Calculated properties

## otherwise H-terminated Si(110), band of the Si-H stretch of SiH bonded to Ge (one mode per cell) at the reacting site after the step SiH3* → SiH* + H2(g) (at two bonded surface atoms (Ge-SiH3 and Ge-H)), cell area 1.3 nm²
rev-vdW-DF2 results
remark: the product may have lower forms
ω$_{harm}$: 1938 cm-1

## alpha-quartz SiO$_2$, defect pair of Si-site C and H in an interstitial position (C$_{\mathrm{Si}}$–H$_{\mathrm{i}}$), charge +1, C1 symmetry, local vibrational mode: the 2nd highest of 6
PBEsol at r2SCAN's lattice results
remark: its lab check passed, but had no case like this
harmonic vibrational wavenumber: 1522 cm-1